Computed values

According to r2SCAN+D3(BJ)-ATM, silver replacing zinc (AgZn) in Zn2Pt7Ca3 (C2/m) (1/6 substitution) has a ΔE_sub of 1.3 eV.